DFT results

At the DFT-PBEsol level, V_Al^× (site 4 of 7) in Al7P6As in Cm, monoclinic (42-atom cell) shows an average displacement of first-nearest-neighbor atoms away from the defect site of -0.224 Å and a maximum host-atom displacement of 0.441 Å.
At the DFT-PBEsol level, a (010) slab of GaIn2Sb2As in Cm, monoclinic (6.7 Å film) shows an ionization energy of 4.70 eV.
At the HSE06@PBE level, a (11-20) film of RbSrCO3F (about 8 Å thick, with Se for the outermost O) shows an ionization energy of 5.64 eV.
According to SevenNet-l3i5+D3(BJ) (machine-learned potential), PtSnS4 in P2/m, monoclinic has a ΔE_f of -0.49 eV atom⁻¹.
According to DFT-PBEsol, Ge substituting for Sb (site 1 of 2) in Ga3SbAs2 in P3m1 (25% Ge) has a lattice constant a of 4.072 Å, a c-axis length of 20.19 Å, a mean distance between the dopant and its 4 nearest neighbours of 2.499 Å and a ΔV_atom/V_atom of -1.821 %.
According to optB88-vdW, a sheet of 2H-SnS2 in P-3m1 (2 layers) has an electron affinity χ of 5.39 eV. When SnS2 (P-3m1) is measured, the electron affinity is 4.2 eV.
According to DFT-PBEsol, In2Zn in I4/mcm, tetragonal has a DOS near E_F (about ±0.2 eV) of 0.396 states/eV per atom.
At the DFT (LDA) level, S_I in BiSeI in Pnma, orthorhombic (1 in 8) shows a ΔE_sub of 2.08 eV.
According to DFT-r2SCAN, the (010) surface of ScInN2 in C2/m (6.5 Å film) has a surface energy per unit area of 2.21 J m-2.
At the MS2 level, Ga2InScO6 in R3, rhombohedral (remark: doubtful: it includes the strain energy of another functional's geometry) shows a ScIn3O6–ScGa3O6 mixing energy (R3 endmembers as reference) of 7.231 meV/atom.
At the DFT-PBE level, the (110) surface of InN in F-43m (10.6 Å film) shows an ionization energy of 5.19 eV.
According to DFT-r2SCAN, a (010) slab of AuCoSe4 in P21/c, monoclinic (12.0 Å film) has a DOS near E_F (about ±0.2 eV) of 0.449 states/eV per atom, a spin polarization P close to the Fermi level of 0.14 % and a highest spin moment of any atom of 1.511 Bohr magnetons.
At the DFT-r2SCAN level, a neutral Ta vacancy in Ta2V3Mn in R-3m (24-atom cell) shows a DOS near E_F (about ±0.4 eV) of 0.827 states/eV per atom.
At the DFT (LDA) level, Ti_Ga in GaAgTe2 in I-42d, tetragonal (1 in 8) (remark: doubtful: it includes the strain energy of another functional's geometry) shows a ΔE_sub of 0.18 eV.
At the HSE06@PBE level, a (10-10) slab of 4H-SiC (5.3 Å film, hydrogen-capped) shows an ionization energy of 5.73 eV.
At the DFT-r2SCAN level, a (100) slab of Sb2BiBrI2 in P21, monoclinic (8.7 Å film) shows a surface energy per unit area of 0.02 J m-2.
At the DFT-PBEsol level, a (010) slab of AlGa3Sb4 in Cm, monoclinic (8.7 Å film) shows an ionization energy of 4.62 eV.
According to PET-OMAD-S (machine-learned potential), Al3GaInAs5 in Imm2, orthorhombic has an isotropic shear modulus μ (Hill approximation) of 32.65 GPa and a VRH-averaged elastic modulus E of 83.66 GPa.
At the DFT-r2SCAN level, a neutral Pt-on-Cu antisite (site 3 of 3) in PtCu5 in Cmmm (36-atom cell, Pt-rich) shows an E_form of -0.34 eV.
At the DFT-PBE level, Ge7C in P-43m, cubic shows an average volume per atom of 20.6 Å3/atom.
According to DFT-PBE, a (010) slab of sinoite (Si2N2O) (8.2 Å film) (remark: doubtful: it includes the strain energy of another functional's geometry) has a surface energy per unit area of 2.02 J m-2.
According to PBEsol+D3(BJ), a (100) slab of BiBaO2Cl in Cmcm, orthorhombic (5.8 Å film) has an electron affinity χ of 3.59 eV.
According to DFT-PBE, a (100) slab of NiTaSi2 in Pmn21, orthorhombic (4.1 Å film) has a surface energy per unit area of 1.24 J m-2.
At the DFT-PBE level, a (010) slab of Cd2MgSeTe2 in Cm, monoclinic (4.5 Å film) shows an electron affinity χ of 3.43 eV.